r²SCAN+rVV10 gives CoCp2 adsorbed on bare α-quartz SiO2(0001), closed by siloxane bridges (adsorbed as the whole molecule, 0.70 per square nanometre) (remark: not checked against measurements) an adsorption energy, defined as E(adsorbate/surface) − E(surface) − E(free adsorbate) of -0.43 eV.
r²SCAN+rVV10//rev-vdW-DF2 gives C₂H₄ adsorbed on the Si-terminated (101̄1) surface of hexagonal MoSi₂ (remark: the same calculation in rev-vdW-DF2 missed its lab check) an energy of adsorption (negative = exothermic) of -1.69 eV and a formation energy (reference species: CH₄(g), H₂(g)) of 0.93 eV.
vdW-DF2 predicts that CF3COOH adsorbed on TiN(111), with a full layer of O in the places of the next N (coverage 1.08 per nm², intact) (remark: not checked against measurements; an idealized termination; at best metastable, as a reacted form is lower in r2SCAN+rVV10) has an adsorption energy, defined as E(adsorbate/surface) − E(surface) − E(free adsorbate) of -0.39 eV.
r²SCAN+rVV10 predicts that benzaldehyde adsorbed on β-Si3N4(0001) with 6.0 F and 6.0 NH per nm² (coverage 0.67 per nm², intact) (remark: not checked against measurements) has an adsorption energy, defined as E(adsorbate/surface) − E(surface) − E(free adsorbate) of -0.62 eV.
rev-vdW-DF2//r²SCAN+rVV10 gives Sn(NMe2)4 adsorbed on Si(111), with one CH3 on each top Si atom (adsorbed as the whole molecule, 0.87 per square nanometre) (remark: not checked against measurements) an adsorption energy, defined as E(adsorbate/surface) − E(surface) − E(free adsorbate) of -0.49 eV.
rev-vdW-DF2//r²SCAN+rVV10 predicts that HCOOH adsorption on clean Ia-3 Y₂O₃(111) (adsorbed as the whole molecule, 0.52 per square nanometre) (remark: at best metastable, as a reacted form is lower in r2SCAN+rVV10) has an adsorption energy, defined as E(adsorbate/surface) − E(surface) − E(free adsorbate) of -1.39 eV.
rev-vdW-DF2 predicts that TiCl4 adsorbed on bare TaC(100) (coverage 0.78 per nm², intact) (remark: the same calculation in r2SCAN+rVV10 missed its lab check) has an adsorption energy, defined as E(adsorbate/surface) − E(surface) − E(free adsorbate) of -4.24 eV.
r²SCAN+rVV10 predicts that SiH2(NHtBu)2 adsorbed on fluorinated wurtzite ZnO(10-10), with 11.9 F per nm² (adsorbed as the whole molecule, 0.50 per square nanometre) (remark: not checked against measurements; the surface is metastable, as it has a lower form; a bond of the surface opens) has an adsorption energy, defined as E(adsorbate/surface) − E(surface) − E(free adsorbate) of -1.78 eV.
RPBE-D3//r²SCAN+rVV10 predicts that tricarbonyl(2,3-dimethylbutadiene)ruthenium adsorbed on amorphous Al2O3 with 7.2 OH per nm² (adsorbed as the whole molecule, 0.90 per square nanometre) (remark: not checked against measurements; one small patch, and a learned potential made the glass; the surface is metastable, as it has a lower form) has an adsorption energy, defined as E(adsorbate/surface) − E(surface) − E(free adsorbate) of -0.94 eV.
RPBE-D3//r²SCAN+rVV10 gives clean anatase TiO₂(101) with adsorbed SiH₃(NiPr₂) (adsorbed as the whole molecule, 0.86 per square nanometre) (remark: not checked against measurements) an adsorption energy, defined as E(adsorbate/surface) − E(surface) − E(free adsorbate) of -0.88 eV.
RPBE-D3//r²SCAN+rVV10 predicts that H/m-ZrO₂(001), hydroxylated, 7.5 bridging OH nm⁻² (0.93/nm² coverage) (remark: not checked against measurements) has an adsorption energy, defined as E(adsorbate/surface) − E(surface) − E(free adsorbate) of -0.82 eV and a binding energy relative to ½ H₂ (negative = more stable than ½ H₂) of 1.47 eV.
RPBE//rev-vdW-DF2 predicts that EtCpH adsorbed on Co/Si-terminated CoSi2(110) (EtCpH: 1-ethylcyclopentadiene) (remark: the same calculation in rev-vdW-DF2 missed its lab check) has an energy of adsorption (negative = exothermic) of 0.16 eV and a formation energy (reference species: CH₄(g), H₂(g)) of 8.11 eV.
optB88-vdW//rev-vdW-DF2 gives CHCCCH adsorbed on Mo(321) (remark: the same calculation in rev-vdW-DF2 missed its lab check) an energy of adsorption (negative = exothermic) of -5.38 eV and a formation energy (reference species: CH₄(g), H₂(g)) of 3.33 eV.
rev-vdW-DF2//r²SCAN+rVV10 gives BuPO3H2 adsorbed on Si0.5Ge0.5(100)-(2×1), with one H on each dimer atom (adsorbed as the whole molecule, 0.41 per square nanometre) (remark: not checked against measurements; one random arrangement of the alloy; at best metastable, as a reacted form is lower in r2SCAN+rVV10) an adsorption energy, defined as E(adsorbate/surface) − E(surface) − E(free adsorbate) of -0.65 eV.
HSE06-D3//r²SCAN+rVV10 predicts that F₂ on fluorinated m-HfO₂(001) (7.6 bridging F/nm²) (adsorbed as the whole molecule, 0.95 per square nanometre) (remark: not checked against measurements; one of several forms of this termination; the surface is metastable, as it has a lower form; at best metastable, as a reacted form is lower in r2SCAN+rVV10) has an adsorption energy, defined as E(adsorbate/surface) − E(surface) − E(free adsorbate) of -0.12 eV.
rev-vdW-DF2 gives Ru(acac)3 on Ru(0001) with 13.2 preadsorbed Al atoms per nm² (1.59 nm² cell, acac: acetylacetonate) (remark: this method missed its lab check on clean surfaces; the search may have missed a lower arrangement of the layer) an energy of adsorption (negative = exothermic) of -0.62 eV.